Simulation summary

## a-Al2O3-coated a-InGaZnO4, Al atom (bonded to 4 O at 1.75 to 1.82 Å; 1.3 Å from the defect's centre; 0.1 Å into the amorphous InGaZnO4 from the interface) at an O vacancy with added 2 Cl (charge 0; 0.9 Å into the amorphous InGaZnO4 from the interface) in a stack
HSE results
remark: one small model of the interface; includes a wider rearrangement of the stack
ground-state IAO charge of Al: 1.23 e

## orthorhombic Hf0.5Zr0.5O2(100) on amorphous Al2O3, Al atom (bonded to 5 O at 1.79 to 1.90 Å; 2.3 Å from the defect's centre; 0.8 Å into the amorphous Al2O3 from the interface) at an O vacancy (charge -1; spin moment 1 μB; at the interface) in a stack
HSE results
remark: one small model of the interface; the alloy is an ordered stand-in
ground-state IAO charge of Al: 1.14 e

## Al2O3 film on the Si(001) substrate, Al atom (bonded to 4 O at 1.77 to 1.87 Å and 1 P at 2.64 Å; bonded to the added P; 1.5 Å into the amorphous Al2O3 from the interface) at a Si dangling bond (backed by two Si and one O) with P in place of the Si (charge -2; 0.5 Å into the Si from the interface) in a stack
HSE results
remark: one small model of the interface; includes a wider rearrangement of the stack; the defect has rebonded away from its first site
ground-state IAO charge of Al: 1.20 e